Simulation summary

[r2SCAN meta-GGA] Sc5Si2Bi (space group Fmmm, No. 69), substitutional antimony on the silicon site (SbSi), 1/8 substitution: cell parameter a = 10.33 Å, b-axis lattice constant = 10.52 Å, unit-cell edge length c = 12.72 Å, avg. dopant–NN distance (9 neighbors) = 2.945 Å, atomic volume change ΔΩ/Ω0 = 1.348 %
[r2SCAN meta-GGA] InLa2SrN (space group P2/m, No. 10), substitutional lead on the indium site (PbIn), 1/6 substitution: cell parameter a = 5.135 Å, b-axis lattice constant = 5.134 Å, unit-cell edge length c = 5.251 Å, avg. dopant–NN distance (12 neighbors) = 3.672 Å, atomic volume change ΔΩ/Ω0 = -0.099 %
[HSE06 hybrid DFT] TiHfGe2O8 (space group Pmmm, No. 47), substitutional sulfur on the oxygen site (SO) (next to 2 Ge and 1 Ti), 1/32 substitution: cell parameter a = 2.996 Å, b-axis lattice constant = 6.411 Å, unit-cell edge length c = 6.629 Å, avg. dopant–NN distance (3 neighbors) = 2.285 Å, atomic volume change ΔΩ/Ω0 = 2.033 %
[r2SCAN meta-GGA] Cu4Ca3Si2 (space group C2/m, No. 12): cell parameter a = 10.84 Å, b-axis lattice constant = 4.053 Å, unit-cell edge length c = 8.579 Å, density ρ = 4.075 g cm⁻³, average nearest-neighbor distance ⟨dNN⟩ = 2.562 Å, lattice angle β of the conventional cell = 111.4 degrees